According to r²SCAN+rVV10 with independent particles and HSE06's gap, at long wavelengths, CuKS [P6_3/mmc] has an independent-particle birefringence Δn in the long-wavelength limit of 0.387 and a long-wavelength refractive index (IPA) of 2.27. According to r²SCAN+rVV10 with independent particles and HSE06's gap, at long wavelengths, ZrCu2Br6 [Cm] has an independent-particle birefringence Δn in the long-wavelength limit of 0.196 and a long-wavelength refractive index (IPA) of 2.16. At the r²SCAN+rVV10 with independent particles and HSE06's gap, at long wavelengths level, SnK2O2 [P2_12_12_1] shows an independent-particle birefringence Δn in the long-wavelength limit of 0.080 and a long-wavelength refractive index (IPA) of 1.91. At the r²SCAN+rVV10 with independent particles and HSE06's gap, at long wavelengths level, SnBaTeS [P4/nmm] shows an independent-particle birefringence Δn in the long-wavelength limit of 1.587 and a long-wavelength refractive index (IPA) of 4.19. At the r²SCAN with independent particles and HSE06's gap, at long wavelengths level, SnSbSF3 [Pm] shows an independent-particle birefringence Δn in the long-wavelength limit of 0.329 and a long-wavelength refractive index (IPA) of 2.07. At the r²SCAN with independent particles and r²SCAN's gap, at long wavelengths level, Na5As2H [I4_1md] shows an independent-particle birefringence Δn in the long-wavelength limit of 0.216 and a long-wavelength refractive index (IPA) of 2.56. At the r²SCAN+rVV10 with independent particles and HSE06's gap, at long wavelengths level, SrGe2S5 [Fd-3m] shows an independent-particle birefringence Δn in the long-wavelength limit of 0.000. According to r²SCAN with independent particles and HSE06's gap, at long wavelengths, SnAgCsF6 [P312] has an independent-particle birefringence Δn in the long-wavelength limit of 0.008 and a long-wavelength refractive index (IPA) of 1.42. At the r²SCAN+rVV10 with independent particles and HSE06's gap, at long wavelengths level, SnSr3Te4 [Fmm2] shows an independent-particle birefringence Δn in the long-wavelength limit of 0.182 and a long-wavelength refractive index (IPA) of 2.82. At the r²SCAN+rVV10 with independent particles and HSE06's gap, at long wavelengths level, GaO [P63/mmc] shows an independent-particle birefringence Δn in the long-wavelength limit of 0.015 and a long-wavelength refractive index (IPA) of 2.19. According to r²SCAN with independent particles and HSE06's gap, at long wavelengths, LiMg2TcN4 [Pnma] has an independent-particle birefringence Δn in the long-wavelength limit of 0.044 and a long-wavelength refractive index (IPA) of 2.39. At the r²SCAN with independent particles and HSE06's gap, at long wavelengths level, HgTe2O5 [Pbcn] shows an independent-particle birefringence Δn in the long-wavelength limit of 0.026 and a long-wavelength refractive index (IPA) of 2.07. At the r²SCAN+rVV10 with independent particles and HSE06's gap, at long wavelengths level, Na2TeI2Cl4 [Pnnm] shows an independent-particle birefringence Δn in the long-wavelength limit of 0.569 and a long-wavelength refractive index (IPA) of 2.38. According to r²SCAN with independent particles and vdW-DF-cx's gap, at long wavelengths, InHSe2 [Cmc2_1] has an independent-particle birefringence Δn in the long-wavelength limit of 0.064 and a long-wavelength refractive index (IPA) of 2.78. According to r²SCAN+rVV10 with independent particles and HSE06's gap, at long wavelengths, LiGe2N3 [Cmc21] has an independent-particle birefringence Δn in the long-wavelength limit of 0.012 and a long-wavelength refractive index (IPA) of 2.15. At the r²SCAN with independent particles and HSE06's gap, at long wavelengths level, Rb3TeF [Pm-3m] shows an independent-particle birefringence Δn in the long-wavelength limit of 0.000 and a long-wavelength refractive index (IPA) of 1.90.